Relaxed structures from a DFT study of these cases:
- the reaction Sc(tfac)2* + F* + Htfac(g) → Sc(tfac)3* + HF(g) (tfac = trifluoroacetylacetonate) at a top Sc atom (originally bonded to 5 F) on ScF3(100) at its fivefold site
- the reaction Sc(tfac)3* → Sc vacancy + Sc(tfac)3(g) (tfac = trifluoroacetylacetonate) at a top Sc atom (originally bonded to 5 F) on ScF3(100) at its fivefold site
- the reaction Sc* + 3 F* → Sc vacancy + ScF3(g) at a top Sc atom (originally bonded to 5 F) on ScF3(100) at its fivefold site
- the reaction Sc* + 3 F* + 3 Htfac(g) → Sc vacancy + Sc(tfac)3(g) + 3 HF(g) (tfac = trifluoroacetylacetonate) at a top Sc atom (originally bonded to 5 F) on ScF3(100) at its fivefold site
- the etch reaction ScF3(s) + 3 Htfac(g) → Sc(tfac)3(g) + 3 HF(g) (tfac = trifluoroacetylacetonate) of bulk ScF3 (Pm-3m)
- a top Sc atom (originally bonded to 5 F) carrying 2 tfac (the surface has 2 F fewer; tfac = trifluoroacetylacetonate) on ScF3(100) at its fivefold site
- a top Sc atom (originally bonded to 5 F) carrying 3 tfac (the surface has 3 F fewer; tfac = trifluoroacetylacetonate) on ScF3(100) at its fivefold site

They can include metastable forms and reference structures, such as a clean host or a free molecule. Learned potentials proposed many of the starting structures, and made any amorphous part.

A slab (C15F96H12O6Sc30), relaxed in r2SCAN+rVV10 with the first 35 atoms held:
159
Lattice="12.7155 0 0 0 12.7155 0 0 0 32.5" pbc="T T F"
F 8.837 1.39 6.002
F 1.21 3.934 6.002
F 6.298 6.477 6
F 11.379 9.02 6.001
F 3.749 11.561 6.002
Sc 8.912 1.263 7.825
Sc 1.282 3.806 7.824
Sc 6.368 6.349 7.822
Sc 11.455 8.892 7.823
Sc 3.825 11.435 7.824
F 10.866 0.598 7.906
F 0.639 1.844 7.917
F 3.237 3.141 7.907
F 5.725 4.387 7.915
F 8.323 5.684 7.906
F 10.812 6.931 7.918
F 0.694 8.227 7.903
F 3.183 9.474 7.919
F 5.78 10.771 7.904
F 8.268 12.017 7.918
F 4.487 0.663 8.087
F 6.963 1.904 8.101
F 9.573 3.205 8.089
F 12.049 4.447 8.099
F 1.943 5.748 8.091
F 4.419 6.989 8.096
F 7.029 8.292 8.088
F 9.506 9.533 8.1
F 12.117 10.835 8.087
F 1.877 12.076 8.102
Sc 0.005 0.001 8.293
Sc 5.091 2.544 8.293
Sc 10.177 5.087 8.293
Sc 2.548 7.63 8.292
Sc 7.634 10.173 8.293
F 8.958 1.201 9.984
F 1.33 3.756 10.007
F 6.402 6.286 9.977
F 11.518 8.827 9.978
F 3.878 11.366 9.983
F 12.712 0.052 10.209
F 4.964 2.666 10.206
F 10.144 5.246 10.193
F 2.49 7.703 10.219
F 7.54 10.196 10.213
Sc 6.364 6.359 11.927
Sc 11.446 8.892 11.928
Sc 3.822 11.447 11.937
F 6.925 1.827 11.964
F 9.467 3.253 11.997
Sc 1.291 3.808 11.972
F 4.349 0.675 12.086
F 10.879 0.724 12.104
Sc 8.902 1.267 12.064
F 0.757 1.873 12.141
F 5.811 4.433 12.149
F 12.062 4.375 12.104
F 1.834 5.757 12.139
F 8.301 5.834 12.127
F 4.425 6.914 12.095
F 10.926 6.956 12.11
F 6.9 8.29 12.125
F 9.505 9.422 12.054
F 3.273 9.514 12.139
F 12.007 10.82 12.132
F 1.881 11.981 12.073
F 8.364 12.008 12.083
Sc 12.711 0.006 12.25
Sc 5.106 2.544 12.249
F 3.219 3.283 12.209
Sc 10.174 5.081 12.195
F 0.665 8.355 12.187
F 5.744 10.89 12.198
Sc 2.547 7.641 12.285
Sc 7.636 10.184 12.276
F 8.848 1.326 13.947
F 6.377 6.323 14.019
F 11.36 8.808 14.017
F 3.776 11.486 14.024
F 1.253 3.79 14.058
F 0.022 0.019 14.231
F 5.146 2.529 14.245
F 10.12 5.184 14.19
F 2.585 7.703 14.257
F 7.688 10.162 14.256
Sc 6.383 6.409 15.923
Sc 11.421 8.878 15.921
Sc 3.779 11.498 15.936
Sc 1.346 3.809 15.989
F 12.135 4.527 16.111
F 1.948 5.711 16.1
F 12.04 10.76 16.062
F 10.743 0.742 16.228
F 7.16 2.044 16.21
F 9.638 3.142 16.192
F 3.232 3.216 16.171
Sc 10.174 5.012 16.157
F 4.534 7.033 16.239
F 7.039 8.24 16.157
F 5.666 10.871 16.213
F 1.918 12.14 16.183
Sc 12.599 0.043 16.263
F 4.474 0.63 16.268
F 0.665 1.945 16.254
Sc 5.24 2.546 16.292
F 5.774 4.539 16.344
F 8.259 5.724 16.331
F 0.569 8.271 16.272
F 9.593 9.507 16.318
F 3.168 9.635 16.306
F 10.789 6.99 16.354
Sc 2.551 7.656 16.384
Sc 7.651 10.276 16.359
F 8.374 12.153 16.378
Sc 8.903 1.301 17.106
F 2.556 7.539 18.222
F 7.534 10.008 18.192
O 12.66 12.36 18.2
O 5.05 2.462 18.278
F 1.046 4.224 18.259
O 7.218 0.652 18.433
O 11.56 2.76 18.546
O 8.656 2.915 18.541
F 12.634 6.062 18.578
O 10.015 0.425 18.709
C 11.404 3.962 18.675
C 10.19 4.725 18.652
F 2.343 1.837 18.777
C 8.902 4.112 18.792
H 6.833 4.625 18.861
C 12.697 4.787 18.948
H 10.264 5.765 18.953
C 4.651 1.7 19.226
H 7.936 6.02 19.158
C 7.77 4.954 19.312
C 6.621 0.197 19.419
F 2.234 11.707 19.391
C 12.615 12.184 19.453
C 3.26 2.082 19.738
F 0.865 10.062 19.703
C 5.302 0.641 19.793
C 10.434 0.53 19.879
F 3.203 3.391 20.022
C 1.079 11.361 19.986
H 8.234 11.61 19.977
F 0.314 4.728 20.233
H 6.62 10.972 20.281
C 7.236 11.872 20.311
C 11.634 12.602 20.315
H 7.686 4.783 20.389
H 4.818 0.136 20.616
H 8.686 1.574 20.574
F 2.879 1.412 20.834
C 9.694 1.342 20.903
H 10.239 2.281 21.041
F 1.251 11.468 21.309
H 7.243 12.231 21.343
H 11.81 12.503 21.376
H 9.685 0.831 21.866

A slab (C15F96H12O6Sc30), relaxed in r2SCAN+rVV10 with the first 35 atoms held:
159
Lattice="12.7155 0 0 0 12.7155 0 0 0 32.5" pbc="T T F"
F 8.837 1.39 6.002
F 1.21 3.934 6.002
F 6.298 6.477 6
F 11.379 9.02 6.001
F 3.749 11.561 6.002
Sc 8.912 1.263 7.825
Sc 1.282 3.806 7.824
Sc 6.368 6.349 7.822
Sc 11.455 8.892 7.823
Sc 3.825 11.435 7.824
F 10.866 0.598 7.906
F 0.639 1.844 7.917
F 3.237 3.141 7.907
F 5.725 4.387 7.915
F 8.323 5.684 7.906
F 10.812 6.931 7.918
F 0.694 8.227 7.903
F 3.183 9.474 7.919
F 5.78 10.771 7.904
F 8.268 12.017 7.918
F 4.487 0.663 8.087
F 6.963 1.904 8.101
F 9.573 3.205 8.089
F 12.049 4.447 8.099
F 1.943 5.748 8.091
F 4.419 6.989 8.096
F 7.029 8.292 8.088
F 9.506 9.533 8.1
F 12.117 10.835 8.087
F 1.877 12.076 8.102
Sc 0.005 0.001 8.293
Sc 5.091 2.544 8.293
Sc 10.177 5.087 8.293
Sc 2.548 7.63 8.292
Sc 7.634 10.173 8.293
F 8.964 1.205 9.98
F 1.327 3.749 10.009
F 6.406 6.29 9.977
F 11.525 8.827 9.975
F 3.88 11.359 9.98
F 12.714 0.061 10.213
F 4.966 2.667 10.205
F 10.144 5.244 10.193
F 2.487 7.714 10.219
F 7.527 10.189 10.212
Sc 6.365 6.361 11.927
Sc 11.447 8.895 11.924
Sc 3.822 11.449 11.93
F 6.929 1.832 11.962
F 9.47 3.254 12.004
Sc 1.294 3.808 11.974
F 9.506 9.425 12.041
F 4.355 0.676 12.073
F 10.884 0.725 12.109
Sc 8.906 1.268 12.06
F 5.81 4.435 12.143
F 12.065 4.377 12.108
F 1.836 5.759 12.124
F 8.301 5.836 12.13
F 4.426 6.92 12.08
F 10.928 6.96 12.105
F 6.904 8.29 12.137
F 12.01 10.822 12.128
F 1.881 11.986 12.064
F 8.363 12.009 12.058
F 0.757 1.875 12.168
Sc 5.11 2.545 12.249
F 3.221 3.28 12.205
Sc 10.175 5.084 12.196
F 0.666 8.357 12.197
F 3.27 9.518 12.154
F 5.74 10.889 12.206
Sc 12.713 0.006 12.262
Sc 2.548 7.641 12.283
Sc 7.637 10.187 12.272
F 8.852 1.304 13.939
F 6.351 6.315 14.019
F 11.353 8.823 14.01
F 3.756 11.519 14.014
F 1.275 3.815 14.061
F 5.149 2.526 14.244
F 10.121 5.205 14.188
F 7.702 10.189 14.248
F 2.601 7.672 14.258
F 0.026 12.704 14.254
Sc 6.389 6.412 15.922
Sc 11.423 8.871 15.913
Sc 3.788 11.506 15.923
Sc 1.352 3.803 15.992
F 12.147 4.542 16.087
F 7.038 8.25 16.105
F 12.055 10.748 16.11
F 0.677 1.931 16.239
F 7.173 2.033 16.198
F 9.638 3.142 16.166
F 3.238 3.207 16.177
Sc 10.178 5.008 16.154
F 1.968 5.703 16.162
F 0.578 8.262 16.234
F 5.672 10.883 16.207
Sc 12.595 0.036 16.296
F 4.478 0.633 16.271
F 10.733 0.719 16.29
Sc 5.258 2.546 16.294
F 5.783 4.538 16.336
F 8.263 5.735 16.323
F 4.541 7.03 16.287
F 9.599 9.506 16.305
F 3.184 9.634 16.262
F 1.931 12.128 16.265
F 10.8 6.991 16.36
Sc 2.56 7.657 16.382
Sc 7.661 10.283 16.35
F 8.4 12.148 16.411
Sc 8.905 1.317 17.153
F 2.514 7.67 18.228
F 7.53 9.95 18.171
O 12.594 12.391 18.244
O 5.057 2.473 18.279
F 1.027 4.139 18.256
O 7.193 0.638 18.403
O 11.491 2.738 18.383
O 8.59 2.969 18.491
C 11.369 3.929 18.614
C 10.181 4.728 18.636
F 12.667 5.988 18.668
C 8.878 4.146 18.78
O 9.943 0.529 18.869
F 2.354 1.811 18.862
H 6.823 4.687 18.947
C 12.68 4.692 18.963
H 10.29 5.749 18.986
C 4.674 1.729 19.247
H 7.959 6.066 19.191
C 6.618 0.19 19.406
C 7.784 5.003 19.352
H 2.087 12.007 19.5
C 12.698 12.304 19.505
C 5.318 0.664 19.81
C 3.297 2.13 19.781
H 1.14 10.563 19.82
C 10.5 0.625 19.98
F 3.223 3.448 19.991
C 1.212 11.634 20.032
H 8.237 11.611 19.952
F 0.275 4.544 20.245
H 6.63 10.929 20.17
C 7.225 11.84 20.268
C 11.729 0.086 20.378
H 7.754 4.831 20.433
H 4.854 0.188 20.662
F 2.956 1.513 20.923
F 8.498 1.648 20.863
C 9.794 1.446 21.093
H 1.34 11.773 21.103
F 10.374 2.66 21.207
H 7.195 12.148 21.315
H 11.968 0.109 21.43
F 9.898 0.846 22.295

A slab (C15F96H12O6Sc30), relaxed in r2SCAN+rVV10 with the first 35 atoms held:
159
Lattice="12.7155 0 0 0 12.7155 0 0 0 32.5" pbc="T T F"
F 8.837 1.39 6.002
F 1.21 3.934 6.002
F 6.298 6.477 6
F 11.379 9.02 6.001
F 3.749 11.561 6.002
Sc 8.912 1.263 7.825
Sc 1.282 3.806 7.824
Sc 6.368 6.349 7.822
Sc 11.455 8.892 7.823
Sc 3.825 11.435 7.824
F 10.866 0.598 7.906
F 0.639 1.844 7.917
F 3.237 3.141 7.907
F 5.725 4.387 7.915
F 8.323 5.684 7.906
F 10.812 6.931 7.918
F 0.694 8.227 7.903
F 3.183 9.474 7.919
F 5.78 10.771 7.904
F 8.268 12.017 7.918
F 4.487 0.663 8.087
F 6.963 1.904 8.101
F 9.573 3.205 8.089
F 12.049 4.447 8.099
F 1.943 5.748 8.091
F 4.419 6.989 8.096
F 7.029 8.292 8.088
F 9.506 9.533 8.1
F 12.117 10.835 8.087
F 1.877 12.076 8.102
Sc 0.005 0.001 8.293
Sc 5.091 2.544 8.293
Sc 10.177 5.087 8.293
Sc 2.548 7.63 8.292
Sc 7.634 10.173 8.293
F 8.975 1.197 9.966
F 1.37 3.719 9.987
F 6.429 6.249 10
F 11.53 8.839 9.981
F 3.855 11.309 9.985
F 0.009 0.054 10.214
F 4.929 2.756 10.192
F 10.057 5.273 10.188
F 2.482 7.74 10.221
F 7.541 10.214 10.212
F 4.368 0.663 11.936
F 6.936 1.873 11.881
Sc 1.291 3.805 11.938
Sc 11.447 8.894 11.931
Sc 3.817 11.442 11.936
Sc 8.898 1.268 12.04
F 9.505 3.244 11.988
F 12.072 4.399 11.956
Sc 6.37 6.358 11.958
F 4.432 6.942 12.046
F 10.869 0.69 12.09
F 1.861 5.741 12.082
F 10.893 6.969 12.081
F 6.951 8.283 12.068
F 9.521 9.464 12.059
F 1.883 12.002 12.09
F 8.321 12.022 12.069
F 0.733 1.885 12.169
Sc 5.103 2.533 12.209
F 5.776 4.442 12.244
Sc 10.183 5.079 12.182
F 0.656 8.321 12.214
F 3.235 9.522 12.233
F 12.039 10.811 12.16
F 5.724 10.851 12.21
Sc 12.707 0.006 12.26
F 3.197 3.251 12.267
F 8.294 5.785 12.253
Sc 2.55 7.629 12.288
Sc 7.634 10.185 12.285
F 8.846 1.331 13.913
F 1.117 3.885 14.033
F 6.318 6.511 14.029
F 11.336 8.787 14.021
F 3.791 11.602 14.026
F 5.148 2.262 14.163
F 10.393 5.151 14.177
F 0.001 0.045 14.254
F 2.577 7.543 14.269
F 7.681 10.187 14.267
F 3.231 3.16 15.928
Sc 1.362 3.769 15.929
F 5.786 4.475 15.895
Sc 6.388 6.41 15.948
Sc 11.414 8.868 15.922
Sc 3.764 11.509 15.938
F 7.17 1.954 16.125
F 9.546 3.19 16.12
Sc 10.217 5.01 16.132
F 8.327 5.772 16.126
F 12.044 10.748 16.085
Sc 5.282 2.523 16.172
F 0.573 8.246 16.205
F 7.009 8.264 16.199
F 3.166 9.611 16.205
F 5.645 10.882 16.244
F 1.888 12.125 16.232
Sc 12.555 0.031 16.286
F 10.702 0.742 16.269
F 0.636 1.948 16.326
F 12.168 4.454 16.342
F 1.934 5.631 16.333
F 4.514 6.973 16.323
F 9.589 9.511 16.303
F 4.448 0.626 16.363
F 10.835 6.977 16.41
Sc 2.554 7.633 16.395
Sc 7.649 10.311 16.388
F 8.333 12.207 16.467
Sc 8.89 1.388 17.182
O 4.989 2.76 18.136
F 6.531 5.617 18.177
F 2.467 7.678 18.234
F 7.566 10.038 18.218
O 12.553 12.404 18.237
O 8.058 3.266 18.319
O 10.688 2.485 18.366
O 7.059 0.858 18.465
F 2.273 2.457 18.569
C 8.569 4.359 18.601
C 9.935 4.705 18.633
C 10.906 3.643 18.744
O 9.788 0.187 18.768
H 12.657 4.874 18.979
H 10.202 5.676 19.031
C 4.535 2.089 19.124
C 7.572 5.451 19.073
F 8.118 6.653 19.223
H 0.176 3.128 19.316
C 6.367 0.432 19.402
C 12.213 3.972 19.406
F 2.175 12.134 19.469
C 12.516 12.236 19.495
C 3.176 2.619 19.583
C 5.093 1.013 19.753
F 3.225 3.93 19.844
F 1.086 10.288 19.764
C 10.237 0.368 19.915
H 6.156 11.131 20.036
C 1.082 11.602 20.046
H 7.819 11.682 19.992
F 7.007 5.084 20.218
C 6.808 11.984 20.242
C 11.491 12.543 20.35
H 8.591 1.633 20.473
H 12.042 4.181 20.466
H 4.549 0.573 20.577
F 2.667 2.005 20.656
C 9.47 1.179 20.924
H 10.116 1.952 21.343
H 6.704 12.222 21.303
F 1.219 11.736 21.373
H 11.681 12.479 21.412
H 9.165 0.538 21.755

A slab (C15F96H12O6Sc30), relaxed in r2SCAN+rVV10 with the first 35 atoms held:
159
Lattice="12.7155 0 0 0 12.7155 0 0 0 32.5" pbc="T T F"
F 8.837 1.39 6.002
F 1.21 3.934 6.002
F 6.298 6.477 6
F 11.379 9.02 6.001
F 3.749 11.561 6.002
Sc 8.912 1.263 7.825
Sc 1.282 3.806 7.824
Sc 6.368 6.349 7.822
Sc 11.455 8.892 7.823
Sc 3.825 11.435 7.824
F 10.866 0.598 7.906
F 0.639 1.844 7.917
F 3.237 3.141 7.907
F 5.725 4.387 7.915
F 8.323 5.684 7.906
F 10.812 6.931 7.918
F 0.694 8.227 7.903
F 3.183 9.474 7.919
F 5.78 10.771 7.904
F 8.268 12.017 7.918
F 4.487 0.663 8.087
F 6.963 1.904 8.101
F 9.573 3.205 8.089
F 12.049 4.447 8.099
F 1.943 5.748 8.091
F 4.419 6.989 8.096
F 7.029 8.292 8.088
F 9.506 9.533 8.1
F 12.117 10.835 8.087
F 1.877 12.076 8.102
Sc 0.005 0.001 8.293
Sc 5.091 2.544 8.293
Sc 10.177 5.087 8.293
Sc 2.548 7.63 8.292
Sc 7.634 10.173 8.293
F 1.256 3.714 9.983
F 6.343 6.213 9.974
F 11.513 8.852 9.981
F 3.869 11.29 9.967
F 8.942 1.213 10.103
F 12.656 0.096 10.222
F 5.112 2.731 10.196
F 10.193 5.073 10.191
F 2.544 7.803 10.206
F 7.572 10.335 10.199
F 4.434 0.649 11.886
Sc 1.285 3.819 11.947
F 1.866 5.759 11.903
Sc 6.357 6.343 11.931
F 6.95 8.265 11.898
Sc 11.444 8.904 11.946
Sc 3.811 11.441 11.916
F 3.197 3.207 12.042
F 8.277 5.727 11.986
F 10.859 6.968 11.986
F 9.515 9.491 12.03
F 1.895 12.043 12.002
Sc 8.909 1.252 12.132
F 6.973 1.888 12.131
F 4.442 6.954 12.127
F 12.043 10.814 12.136
F 10.836 0.663 12.243
F 0.679 1.918 12.231
Sc 5.086 2.531 12.217
F 9.529 3.208 12.193
F 12.07 4.427 12.21
Sc 10.172 5.09 12.174
F 0.646 8.314 12.159
Sc 7.616 10.151 12.241
F 5.715 10.826 12.18
Sc 0.009 0.004 12.331
F 5.743 4.442 12.281
Sc 2.536 7.628 12.258
F 3.216 9.535 12.265
F 8.288 12.04 12.269
F 1.493 4.034 13.987
F 6.584 6.476 13.996
F 11.333 8.726 14.02
F 3.792 11.696 13.98
F 9.996 5.462 14.139
F 8.859 1.351 14.155
F 4.886 2.341 14.177
F 2.47 7.456 14.208
F 7.562 9.859 14.175
F 0.135 12.62 14.271
F 0.693 1.948 15.732
F 10.787 0.578 15.811
F 5.801 4.416 15.798
F 8.206 12.035 15.823
F 9.622 3.232 15.923
Sc 1.336 3.801 15.919
F 12.107 4.533 15.864
Sc 6.37 6.336 15.916
Sc 3.739 11.468 15.883
F 6.937 1.685 15.961
Sc 10.176 5.099 16.015
F 4.476 6.911 15.997
Sc 11.453 8.924 15.951
F 3.196 9.555 16.024
F 12.124 10.743 15.966
F 0.593 8.19 16.133
F 5.618 10.824 16.134
Sc 5.147 2.487 16.177
F 3.204 3.17 16.245
F 9.564 9.498 16.208
Sc 7.596 10.172 16.239
F 1.86 11.948 16.202
Sc 8.927 1.212 16.259
Sc 2.551 7.613 16.312
F 6.983 8.17 16.254
Sc 12.651 0.129 16.427
F 4.357 0.601 16.42
F 1.882 5.66 16.403
F 8.273 5.667 16.424
F 10.808 6.973 16.436
O 11.587 2.136 17.743
O 8.324 2.554 18.029
O 9.136 0.123 18.054
O 1.279 0.833 18.078
O 5.523 3.058 18.067
F 7.543 10.136 18.099
O 11.814 12.042 18.133
C 12.187 3.114 18.198
H 11.881 5.265 18.212
F 5.89 6.193 18.198
F 2.668 7.758 18.154
H 10.365 4.256 18.337
F 11.702 8.985 18.264
C 0.893 3.163 18.421
F 3.987 5.151 18.435
C 1.563 1.928 18.58
C 11.421 4.36 18.617
C 5.994 3.931 18.862
C 11.291 11.227 18.934
H 1.287 4.016 18.961
C 5.188 5.227 18.965
F 0.7 10.135 18.973
C 9.033 12.183 19.112
F 3.7 1.066 19.207
C 8.23 2.971 19.191
C 12.129 9.969 19.192
C 10.059 11.296 19.545
H 7.13 0.351 19.55
C 2.699 1.843 19.624
C 7.169 3.871 19.56
H 11.437 4.474 19.702
H 10.099 2.103 19.804
H 7.262 11.334 19.899
C 7.786 12.289 19.941
F 3.209 3.037 19.965
C 9.243 2.612 20.242
F 5.116 5.742 20.181
H 9.818 10.582 20.319
H 7.335 4.575 20.365
F 11.95 9.405 20.381
F 2.194 1.291 20.745
H 9.554 3.5 20.795
H 8.762 1.956 20.971
H 8.036 12.487 20.985

A molecule (C15F9H12O6Sc), relaxed in r2SCAN+rVV10:
43
C15F9H12O6Sc
Sc 0.091 0.121 -0.118
O 0.358 0.434 1.939
C 1.122 -0.154 2.758
C 0.865 0.248 4.216
F 1.064 1.565 4.375
F 1.66 -0.392 5.087
F -0.405 -0.018 4.553
C 2.122 -1.069 2.475
C 2.446 -1.432 1.152
C 3.565 -2.39 0.89
O 1.838 -0.978 0.139
H 2.69 -1.49 3.289
H 4.068 -2.707 1.8
H 4.283 -1.923 0.213
H 3.163 -3.261 0.37
O -1.002 -1.641 0.2
C -2.219 -1.814 0.492
C -2.571 -3.282 0.762
F -1.834 -3.753 1.779
F -3.863 -3.464 1.078
F -2.305 -4.031 -0.317
C -3.212 -0.852 0.584
C -2.956 0.509 0.326
C -4.065 1.508 0.413
O -1.812 0.954 0.013
H -4.212 -1.158 0.844
H -5.024 1.052 0.644
H -4.131 2.05 -0.532
H -3.815 2.243 1.181
O 0.096 -0.134 -2.196
C 0.49 0.623 -3.128
C 0.287 0.021 -4.524
F 0.711 0.827 -5.51
F -1.014 -0.229 -4.734
F 0.95 -1.138 -4.631
C 1.056 1.883 -3.011
C 1.268 2.488 -1.756
C 1.873 3.854 -1.676
O 0.969 1.933 -0.658
H 1.34 2.413 -3.905
H 1.175 4.519 -1.164
H 2.118 4.262 -2.653
H 2.772 3.808 -1.059
